## Cu3AsS4 (Pmn2_1), Ga_Cu center (site 1 of 2), 1 of 12 replaced
PET-OMat-S (machine-learned potential) results
substitution energy: -0.18 eV